DFT results

a (100)-oriented Sn2InMg7 surface (I4/mmm) (7.2 Å slab) was studied in HSE06 (remark: doubtful: it includes the strain energy of another functional's geometry), where its E_surf equals 0.63 J/m^2.